Crystal	Space group	Functional	Heat of formation [eV atom⁻¹]	expt.
RuY8Si7O28	Cm, No. 8	r²SCAN0	-3.40	-
Ga7In8CoSb16	I-42m, No. 121	r²SCAN+rVV10	-0.14	-
Ge2TeS	P21/m	DFT (r2SCAN)	-0.08	-
Nb2CS MAX phase	-	DFT (r2SCAN)	-0.94	-
Y16Hf15SbO56	R-3m	DFT (r2SCAN)	-3.75	-
Ag5RbSe3	P4/nbm, No. 125	r²SCANh	-0.43	-
RhLa3Se2	I4/mmm, No. 139	DFT (r2SCAN)	-1.73	-
Fe2Zr3Si3	Cmcm, No. 63	DFT (r2SCAN)	-0.75	-
L12 Zn3Nb	-	DFT (r2SCAN)	-0.20	-
orthorhombic zinc tin nitride	Pna21, No. 33	DFT (r2SCAN)	-0.08	-
CaY2Ge4O12	Cmme	hybrid DFT (HSE06)	-2.48	-
La4SrON4	I4/mmm, No. 139	DFT (r2SCAN)	-1.81	-
Zr31ReGa16	Fmm2	DFT (r2SCAN)	-0.52	-
UIrGa5	P4/mmm	DFT (PBEsol)	-0.43	-
Mn4MgSr7Sb4O24	P1, No. 1	DFT (r2SCAN)	-2.42	-
InY16Si31	Fmm2, No. 42	DFT (r2SCAN)	-0.54	-
Sc6BiS4	Cmcm, No. 63	r²SCAN+rVV10	-1.74	-
B2AsP	I-42d, No. 122	hybrid DFT (HSE06)	-0.29	-
NaCuMnTe2	P3m1	r²SCAN+rVV10	-0.59	-
CrZr3P8O28	P1, No. 1	DFT (r2SCAN)	-2.68	-
ZnCu24Ba7O32	P1, No. 1	r²SCAN+U	-1.27	-
Sr3Co2O6	C2/c	r²SCAN+U	-2.29	-
beta-magnesium pyrophosphate	-	DFT (r2SCAN)	-2.78	-
FeSbSe	P21/c	DFT (r2SCAN)	-0.14	-
SiTe (silicon monotelluride)	R3m, No. 160	DFT (r2SCAN)	0.26	-
Sn4GeTe4Se	R3m, No. 160	r²SCAN+rVV10	-0.25	-
CoTiO3 (cobalt titanate)	R3c, No. 161	DFT (r2SCAN)	-2.45	CoTiO3 (trigonal, R-3): formation enthalpy -1207.5 kJ/mol, or -2.503 eV/atom (298 K)
Os4ThB4	P42/n, No. 86	DFT (r2SCAN)	-0.48	-
RhYSi	Pnma, No. 62	DFT (r2SCAN)	-1.11	-
In3Sc9O2	P-3m1, No. 164	DFT (r2SCAN)	-1.25	-
Sn4FeCu7Se4S8	P1, No. 1	DFT (r2SCAN)	-0.38	-
Ca7PtSn4Se16	P-1	HSEsol	-1.26	-